When adsorbed Ru(c-CCHCHCHCH)(C2H5)(CO)2 on Ru(10-15) is calculated with rev-vdW-DF2, the net Bader charge of the adsorbate is -1.46 e, the ΔΦ upon adsorption (1 adsorbate per 1.69 nm²) is -0.43 eV and the highest-frequency harmonic mode of the adsorbate is 3084 1/cm. We ran r2SCAN+rVV10 on BMe3 adsorbed on α-cristobalite SiO2(101) with 4.9 single silanols per nm² (undissociated, 0.61 molecules/nm²) and found that its net Bader charge of the adsorbate is 0.00 e and its adsorption-induced vacuum level shift is -0.10 eV.